Simulation summary

| Compound | Case | Theory | Remark | Isotropic hyperfine constant a_iso of lutetium-175 [MHz] | Anisotropic ¹⁷⁵Lu hyperfine constant b (A∥ = a + 2b) [MHz] |
|---|---|---|---|---|---|
| monoclinic HfO2 | Lu_Hf–Ta_Hf center, charge -1, spin 1/2, about C1 symmetry, nucleus: Lu with 7 O at 2.15 to 2.35 Å, part of the defect, 3.3 Å from the atom with the most spin | r2SCAN on HSE06 geometries | the isotropic part lacks core polarization | 9.79 | 0.63 |